## Cl adatom on bcc Mo(111), one per surface cell, simulation cell covering 155 Å² of surface
PBEsol + Boltzmann transport results
remark: the same calculation in r2SCAN missed its lab check
degree of diffuse electron scattering, 1 - p (0 when purely specular): 0.963
excess resistivity × film thickness per surface, thick-film limit: 10.84 μΩ cm nm
non-specular (diffuse) scattering cross section per defect: 1.2 Å²
ρt (defective) − ρt (clean), scaled to an areal defect density of 1 nm⁻²: 0.14 μΩ cm nm

## amorphous oxide with a metal composition of In:Ga:Zn = 3:1:2, In atom (bonded to 6 O; 3.87 Å from the defect) at interstitial H (charge -1; as H on metal; nearest metals Ga at 1.7 Å, In at 1.9 Å, Zn at 2.2 Å, Ga at 3.0 Å and In at 3.4 Å)
HSE06 on r2SCAN geometries results
remark: such values missed their lab check, which had only other elements; a learned potential made the glass; the structure isn't a minimum in HSE06; usually not the lowest form at this charge
¹¹⁵In quadrupolar coupling constant C_Q: 189 MHz

## a-SiO2 surface at a coverage of 4.1 OH/nm², band of the bend of CH bonded to two C and Hf (mixed with the C-C stretch of CH bonded to two C and Hf; the highest in wavenumber of 5 such; 2 modes per cell) at the reacting site before the step O-H* + O-Hf(C5H5)(NMe2)2* → (O)2Hf(C5H5)(NMe2)* + HNMe2 (earlier: HfCp(NMe2)3 binds at O-H and loses NMe2 as HNMe2), cell area 1.5 nm²
DFT-PBEsol results
remark: such values missed their lab check in r2SCAN+rVV10; one small patch, and a learned potential made the glass
intensity-weighted band centre (harmonic): 1426 cm^-1

## 6R-CaSi2 (R-3m, No. 166), grain-boundary-free, perfectly rough surfaces (p = 0), orientationally averaged
PBEsol + a Boltzmann size-effect model results
remark: not checked against measurements; its bulk resistivity comes from a calculation that missed its lab check
electrical resistivity as a 5 nm thin film at 295 K: 64.7 μΩ·cm
electrical resistivity as a 10 nm thin film at 295 K: 44.7 μΩ·cm
electrical resistivity as a 20 nm thin film at 295 K: 33.7 μΩ·cm
electrical resistivity as a 50 nm thin film at 295 K: 26.9 μΩ·cm

## gaseous [Zr(SMe)4]2
PBE0-D3(BJ) results
closest Zr-S separation between the central atom and its ligands: 2.424 Å
longest zirconium-sulfur distance from centre to ligand: 2.832 Å
intrinsic atomic orbital (IAO) charge of the central Zr atom: 0.93 e
net Bader charge on the Zr center: 2.13 e
M···M distance (M = central atom): 3.544 Å

## amorphous HfO2 with 6.7×10¹⁴ OH/cm², reaction C4H12NOSi* + H2 → C4H13NOSi + H* at a full inhibitor layer of bis(dimethylamino)dimethylsilane (bound by SiMe2(NMe2)2 + H* → SiC4H12N* + C2H7N; 1.7 per nm²), surface cell area 1.19 nm², p = 10 Pa
transition-state theory on HSE06-D3(BJ)//r2SCAN+rVV10 results
remark: r2SCAN+rVV10 missed its lab check on layers' densities and losses; one patch of a glass that a learned potential made
Arrhenius activation energy of the surface reaction starting from the adsorbed state at 250 °C: 1.39 eV
log10 of the first-order rate constant for reaction of the adsorbed species, in s⁻¹, at 250 °C: -4.6
log10 of the reverse rate constant in s⁻¹ at 250 °C: 7.9
Arrhenius activation energy of the gaseous product's desorption step, 250 °C: 1.60 eV
log10(k_des/s⁻¹) of the gaseous product at 250 °C: 3.8
base-10 logarithm of the reactive sticking coefficient, 250 °C: -20.6

## layered hexagonal (held flat) AlN with Y on 16.7% of the cation sites, clamped to the wurtzite phase's (0001) plane at 0% biaxial strain, one quasi-random Al40Y8N48 cell
HSE06 on r2SCAN+rVV10 geometries results
remark: not checked against measurements
anion-aligned VBM shift from the wurtzite film: 1.18 eV
conduction-band minimum (CBM) position vs. that of the WZ film, with energies lined up at the anions: -0.19 eV

## a-InGaZnO4 obtained at a quenching rate of 270 K ps⁻¹, Zn atom (bonded to 5 O; 3.07 Å from the defect) at an O vacancy holding one H (charge -1; as H on metal; the missing O was bonded to 2 In, 1 Ga and 1 Zn; nearest metals Zn at 1.8 Å, In at 1.8 Å, Ga at 1.9 Å, In at 2.7 Å and Ga at 3.3 Å)
DFT (r2SCAN) results
remark: such values missed their lab check; a learned potential made the glass; it may ionize in a larger cell; metals trap two of the electrons, and in HSE06 such forms are almost never as stable as charge +1; includes a lasting rearrangement of the glass
⁶⁷Zn C_Q: 10.8 MHz
EFG asymmetry parameter η: 0.81

## Ni2Si (Pnma, No. 62), (111) facet, outer planes as cut: Ni/Ni/Ni/Ni at depths of 0.0/0.2/0.3/0.4 Å, axes: 5.0 × 3.7 × 7.0 Å
rev-vdW-DF2 results
remark: not checked against measurements
γ_surf (at mid-range chemical potentials): 2.64 J/m^2
γ_surf (Si-poor limit): 2.43 J/m^2
γ_surf (Si-rich limit): 2.86 J/m^2

## rutile O2Sn, arsenic interstitial (As_i), at the lowest point of the migration energy curve
hybrid DFT (HSE06) results
remark: depends on the cell's size; a rival form or path lies close; not checked against measurements
lowest principal value of the defect elastic dipole, q = +3, Fermi energy at the valence-band maximum (expansion positive): 15.6 eV
intermediate principal value of the elastic dipole tensor (positive = expansive) for charge state +3, Fermi level at the VBM: 18.5 eV
maximum principal elastic dipole, charge +3, E_F − E_VBM = 0 (positive for expansion): 28.3 eV

## PtOBr⁻ + Br dissociation channel of electron attachment to an isolated PtOBr2 molecule
B2GP-PLYP-D3(BJ)//ωB97X-D3(BJ) results
remark: not checked against measurements; a ground state's spin is unsure
minimum energy thermochemically required for the reaction at 0 K: -1.86 eV

## amorphous oxide with a metal composition of In:Ga:Zn = 4:1:1, O atom (neighbours In at 2.06 Å (which has 5 O), In at 2.07 Å (6 O), In at 2.12 Å (5 O), Zn at 2.48 Å (5 O)), quenched structure 4, no defects, broadening of 1 eV, energy axis shifted so the ZnO peak matches experiment
r2SCAN with a full core hole results
remark: such values missed their lab check; a learned potential made the glass
O K-edge absorption threshold (taken at a cross-section of 0.25 Mb): 531.41 eV
normalized first moment of the O K-edge XAS spectrum over 528–548 eV: 538.24 eV
O K-edge XAS peak position (1st of 3 peaks): 532.9 eV
energy of the 2nd of 3 peaks in the O K-edge XANES: 537.8 eV
hν at O K-edge XAS peak 3 of 3: 540.2 eV

## ferroelectric LiNbO3 (R3c), Y on Nb's site, with the pure elements as reservoirs
r2SCAN with HSE06 band edges results
remark: not checked against measurements
defect formation energy E^f for a mid-gap Fermi level: 1.10 eV
stable charge state q at midgap E_F: -2 e

## β-Si3N4(0001) with 6.0 NH2 and 6.0 NH per nm², band of the rock of NH2 bonded to Si (one mode per cell) at the reacting site after the step N-H* + SiH3(NiPr2) → N-SiH3* + HNiPr2, 1.5 nm² cell
rev-vdW-DF2 results
remark: such values missed their lab check in r2SCAN+rVV10; the product may have lower forms; less sure, as it couples to atoms that were held
band position (harmonic approximation): 840 cm^-1

## barium-doped ZrO2 in the polar Pca2_1 phase, Ba on 3.12% of cation sites with compensating V_O on 1.56% of O sites, fully relaxed, one Zr31BaO63 special quasirandom structure (SQS), single-domain, x_1 along the long axis and x_3 along P, with P referenced to fluorite
DFT-PBEsol results
remark: not checked against measurements
piezoelectric charge coefficient (d33): -2.5 pm/V
piezoelectric charge coefficient (d31): -2.1 pm/V
piezoelectric charge coefficient (d32): -4.1 pm/V
piezoelectric charge coefficient (d15): -3.4 pm/V
piezoelectric charge coefficient (d24): 8.7 pm/V
d33,f (clamped film, along c): -4.49 pm/V

## an adlayer of CH3C on Al/Co-terminated CoAl(110), 0.91 nm² cell
RPBE//rev-vdW-DF2 results
remark: not checked against measurements; the program warned about an electronic state
E_form per adsorbate (mean, 5.5 nm⁻², reference states CH4(g), H2(g)): 2.04 eV
E_form per adsorbate (mean, 6.6 nm⁻², reference states CH4(g), H2(g)): 2.19 eV
E_form per adsorbate (mean, 7.7 nm⁻², reference states CH4(g), H2(g)): 2.41 eV
E_form per adsorbate (mean, 8.8 nm⁻², reference states CH4(g), H2(g)): 2.60 eV

## bixbyite In2O3 (Ia-3), Cu on In's site, charge -1, spin 1/2, on the In site with 6 O at a mean 2.19 Å, about C2 symmetry, nucleus: O with 1 Cu at 1.99 Å and 3 In at 2.18 to 2.21 Å, 1.99 Å from the atom with the most spin, mean of 2 alike
hybrid DFT (HSE06) results
PAW-sphere p spin population of the atom: 0.056 electrons

## bare RuAl(110), surface Al atom (bonded to 6 Ru and 3 Al, and to Mo of the adsorbate; 0.2 Å below the adsorbate-free surface's top heavy atom) beside intact adsorbed MoOCl4, coverage 1.00 per nm²
RPBE ΔSCF on r2SCAN+rVV10 geometries results
remark: its lab check passed, but had no case like this; its calibration, in a metal, may not carry over; at best metastable, as a reacted form is lower
Al 2p3/2 binding energy (referenced to the Fermi level, calibrated to one measured line): 71.80 eV

## amorphous oxide with a metal composition of In:Ga:Zn = 2:1:3, O atom (bonded to 1 In, 1 Ga and 2 Zn at 1.89 to 2.20 Å), non-defective cell, melt-quench realization 1
DFT (r2SCAN) results
remark: such values missed their lab check; a learned potential made the glass; the sign means little, as η is near 1
electric quadrupole coupling constant C_Q of the O-17 nucleus: 1.31 MHz
EFG asymmetry parameter η: 0.93

## dissociation of adsorbed CH2C into CHC* and H* on Si-terminated t-WSi2(112) (tetragonal)
harmonic transition-state theory on RPBE//rev-vdW-DF2 results
base-10 logarithm of the per-site reverse rate constant in s⁻¹ at 300 °C and unit coverages: 1.5

## PFBr⁻ + F dissociation channel of electron attachment to an isolated PF2Br molecule
CCSD(T)//ωB97X-D3(BJ) results
remark: not checked against measurements
minimum energy thermochemically required for the reaction at 0 K: 3.88 eV

## BaHg (Pm-3m, No. 221), r2SCAN-optimized geometry
r2SCAN + spin-orbit coupling results
ballistic-limit conductance per cross-sectional area, current crossing the (001) plane: 0.418 ×10¹⁵ S/m²
ballistic-limit conductance per cross-sectional area, current crossing the (110) plane: 0.448 ×10¹⁵ S/m²
ballistic-limit conductance per cross-sectional area, current crossing the (111) plane: 0.479 ×10¹⁵ S/m²

## amorphous In-Zn oxide (In:Zn = 1:3), Zn atom (bonded to 4 O; 3.98 Å from the defect) at an O vacancy holding two H (charge +2; as one H on metal and a hydroxyl; the missing O was bonded to 1 In and 3 Zn; nearest metals Zn at 2.0 Å, Zn at 2.3 Å, Zn at 2.4 Å, In at 2.4 Å and Zn at 3.2 Å)
LAK on r2SCAN geometries results
remark: such values missed their lab check; a learned potential made the glass
⁶⁷Zn C_Q: -21.6 MHz

## slab model of the tetragonal ZrO2 (001) surface (P42/nmc, free-standing, 4 cation layers), Miller indices referred to a 3.6 × 3.6 × 5.2 Å cell, 2 H2O adsorbed per 26 Å² surface cell on each side
r2SCAN+rVV10 results
remark: not checked against measurements; the film left that phase as it relaxed, and what it became depends on the search
interlayer spacing between cation layers 1 and 2 (numbered from the surface, averaged over both faces): 2.551 Å
interlayer spacing between cation layers 2 and 3 (numbered from the surface, averaged over both faces): 2.543 Å

## a shorted capacitor of wurtzite AlN (0001) between W(111) electrodes, 8 cation planes thick, bcc W strained to fit the film, abrupt single-domain model
PBEsol on r2SCAN+rVV10 geometries results
remark: not checked against measurements
out-of-plane electric field E_film (negative if opposed to the polarization P): -1.1 MV/cm

## cyclo[CCHCHCHCH] adsorbed on Al/Sc-terminated Al3Sc(111)
RPBE//rev-vdW-DF2 results
remark: the same calculation in rev-vdW-DF2 missed its lab check
formation energy ΔE_f with respect to gaseous CH4 and H2: 6.45 eV

## N-covered fcc Cu(100), 4.9 N atoms nm⁻², random deposition followed by annealing, averaged over 2 configurations, surface cell area 102 Å²
LAK + Boltzmann transport results
remark: the same calculation in r2SCAN missed its lab check; some of the deposited atoms didn't stay
degree of diffuse electron scattering, 1 - p (0 when purely specular): 0.631
excess resistivity × film thickness per surface, thick-film limit: 7.20 μΩ cm nm

## an adlayer of Cp on Si-terminated ZrSi2(021) (axes c < a < b), 1.53 nm² cell
RPBE//rev-vdW-DF2 results
remark: not checked against measurements
E_form per adsorbate (mean, 0.7 nm⁻², reference states CH4(g), H2(g)): 6.55 eV
E_form per adsorbate (mean, 1.3 nm⁻², reference states CH4(g), H2(g)): 6.58 eV
E_form per adsorbate (mean, 2.0 nm⁻², reference states CH4(g), H2(g)): 6.71 eV
E_form per adsorbate (mean, 2.6 nm⁻², reference states CH4(g), H2(g)): 6.84 eV
E_form per adsorbate (mean, 3.3 nm⁻², reference states CH4(g), H2(g)): 6.98 eV
E_form per adsorbate (mean, 3.9 nm⁻², reference states CH4(g), H2(g)): 7.10 eV

## amorphous oxide of In and Zn in the atomic ratio 1:2, O atom (bonded to 1 In and 3 Zn; 2.99 Å from the defect) at an O vacancy (charge 0; the missing O was bonded to 1 In and 3 Zn; nearest metals In at 1.9 Å, Zn at 2.0 Å, Zn at 2.5 Å, Zn at 2.6 Å and Zn at 3.3 Å)
DFT (r2SCAN) results
remark: not checked against measurements; a learned potential made the glass; the structure isn't a minimum in HSE06; includes a lasting rearrangement of the glass; with the core hole its sign may differ
initial-state O 1s binding energy relative to the average for oxygen in the defect-free film: 0.07 eV
initial-state O 1s core-level binding energy shift relative to the same atom in the defect-free structure: -0.15 eV

## the reaction Ni(tmeda)(C2H5)Cl* → Ni(tmeda)Cl* + C2H5* on Al/Ni-terminated NiAl(110), tmeda: tetramethylethylenediamine
rev-vdW-DF2 results
remark: this method puts whole depositions too far uphill
reaction energy at infinite separation of the adsorbed species: -0.80 eV

## O interstitial in amorphous In-Ga-Zn-O (In:Ga:Zn = 2:1:2), charge state q = -1, O with one Ga neighbor at 2.00 Å and In neighbors at 2.24 and 2.24 Å
DFT (r2SCAN) results
remark: a learned potential made the glass
net atomic charge of that O from Bader analysis: -1.06 e

## free-standing Hf0.5Zr0.5O2 slab (parent phase: polar orthorhombic Pca21, orientation: (111), cation layers: 5), polar axis c, Hf and Zr in alternate planes, with 1 × (O replaced by N on the positive face and O replaced by F on the negative face) per 45 Å² cell
one-shot HSE06 on r2SCAN+rVV10 orbitals and geometries results
remark: not checked against measurements; the k-mesh can miss a band edge
ionization energy I at the face with positive polarization charge: 7.35 eV
ionisation energy at the polarisation's negative face: 7.61 eV
electron affinity (positive polarization face): 2.03 eV
electron affinity of the negative polar surface: 2.28 eV
calculated band gap (counting any surface states): 5.32 eV